Computed values

crystal	symmetry	system	functional	remark	result
Cs2KSc3Te6	C2/m	-	r²SCAN	without LO-TO splitting	highest phonon wavenumber at q = 0 (without LO–TO splitting) 235 1/cm
InGaTlSb3	Cc	-	HISS	doubtful: the result may have an error that comes from the set-up or the analysis	calculated band-gap energy 0.3 eV
Ca2AuO2Br	R-3m, rhombohedral	biaxial ε∥ = -3%, (0001) plane	r²SCAN	without LO-TO splitting	highest phonon wavenumber at q = 0 (without LO–TO splitting) 609 1/cm
Y4ZrCu	P4/mmm, tetragonal	-	SevenNet-l3i5 (machine-learned potential)	without LO-TO splitting	highest phonon wavenumber at q = 0 (without LO–TO splitting) 184 1/cm